Simulation summary

## Ca2PdPtSn4 (space group Amm2), (100) surface, ending in Sn over CaPd
r²SCAN results
work function: 4.2 eV

## NbNiAs (space group Pnma, #62), (100) surface plane, Nb-terminated, with Ni beneath
r²SCAN results
work function: 4.0 eV

## MnFe6Ga (space group P-6m2, #187), (10-11) surface plane, terminated by a half layer of Fe, with 2 Fe and FeGa beneath
r²SCAN results
work function: 4.1 eV

## SrCa2LaAu4 (space group R-3m, #166), (0001) surface plane, Au-terminated, with Ca beneath
r²SCAN results
work function: 3.2 eV

## U4Tc7Si6 (space group Im-3m, #229), (110) surface plane, terminated by a half layer of Tc, with 2 Si beneath
r²SCAN results
work function: 4.3 eV

## Ti2InN (space group P6_3/mmc, #194), (10-10) surface plane, Ti2In-terminated, with Ti2In beneath
r²SCAN results
work function: 3.9 eV

## Ta6Fe7 (space group R-3m, #166), (10-11) surface plane, terminated by a half layer of Ta, with Ta and Fe beneath
r²SCAN results
work function: 4.1 eV

## Ni3Cu (space group Pm-3m), (100) surface, ending in 2 Ni over NiCu
r²SCAN results
work function: 4.9 eV

## ErPdZn (space group P-62m, #189), (10-10) surface plane, terminated by a half layer of Zn, with Pd beneath
r²SCAN results
work function: 3.8 eV

## HfNiIrAl (space group F-43m, #216), (100) surface plane, terminated by a half layer of NiIr, with HfAl beneath
r²SCAN results
work function: 4.3 eV

## Li2Nd2Si3 (space group Cmcm, #63), (010) surface plane, terminated by 2 Li, with Si beneath
r²SCAN results
work function: 3.2 eV

## SrCu2Si (space group R-3m, #166), (0001) surface plane, Cu-terminated, with Si beneath
r²SCAN results
work function: 4.8 eV

## TiMoC2 (space group R-3m, #166), (10-11) surface plane, C-terminated, with Mo beneath
r²SCAN results
work function: 5.5 eV

## Er (space group P63/mmc), (0001) surface, ending in Er over Er
r²SCAN results
work function: 3.7 eV
observed: Er (P63/mmc): work function = 2.97 eV (polycrystal)

## Ti5O2 (space group C2/c, #15), (100) surface plane, Ti-terminated, with O, Ti, Ti and Ti beneath
r²SCAN results
work function: 3.1 eV

## Sr2ZnRuO6 (space group C2/m, #12), (31-1) surface plane, O-terminated, with O beneath
r²SCAN results
work function: 5.4 eV

## Sc3Ni2Zn3 (space group P-62m, #189), (11-20) surface plane, Sc-terminated, with 2 Ni beneath
r²SCAN results
work function: 3.9 eV

## WBe22 (space group Fd-3m), (111) surface, ending in 6 Be over 3 Be
r²SCAN results
work function: 4.7 eV

## FeCoB2 (space group Amm2, #38), (111) surface plane, B-terminated, with Co beneath
r²SCAN results
work function: 5.2 eV

## Ir2Al5 (space group P6_3/mmc, #194), (10-10) surface plane, terminated by 2 Al, with Al beneath
r²SCAN results
work function: 4.0 eV

## Sc3Ru3Ge2B (space group P-62m, #189), (11-20) surface plane, Ru-terminated, with 2 Sc and Ge2B beneath
r²SCAN results
work function: 4.1 eV

## YPt5Al2 (space group I4/mmm, #139), (001) surface plane, terminated by 2 Pt, with 2 Al beneath
r²SCAN results
work function: 5.4 eV

## Mg2Ni3Si (space group R-3m), (01-12) surface, ending in NiSi over Mg
r²SCAN results
work function: 4.6 eV

## EuCuAs (space group P63/mmc), (10-11) surface, ending in half a plane of Eu over Cu
r²SCAN results
work function: 2.4 eV

## CaCu5-type YCo5, (10-11) surface plane, terminated by a half layer of Co, with Co and Co beneath
r²SCAN results
work function: 4.2 eV

## Ru6AlSi5 (space group Immm), (011) surface, ending in Ru over Si, Ru, Si and Ru
r²SCAN results
work function: 4.1 eV

## Sr2FeReO6 (space group I4/m), (101) surface, ending in Fe over O
r²SCAN results
work function: 3.6 eV

## TaFe2 (space group P6_3/mmc, #194), (10-11) surface plane, terminated by a half layer of Fe, with 2 Fe beneath
r²SCAN results
work function: 4.2 eV

## ScAgAu3 (space group Cm, #8), (20-1) surface plane, Au-terminated, with Ag beneath
r²SCAN results
work function: 4.6 eV

## YRu4Sn6 (space group I-42m), (110) surface, ending in RuSn over 2 Sn
r²SCAN results
work function: 4.4 eV

## SrTiVO5 (space group C2/c, #15), (001) surface plane, O-terminated, with SrVO beneath
r²SCAN results
work function: 2.8 eV

## GaSi64 (space group P-43m, #215), (110) surface plane, GaSi16-terminated, with 16 Si beneath
r²SCAN results
work function: 4.9 eV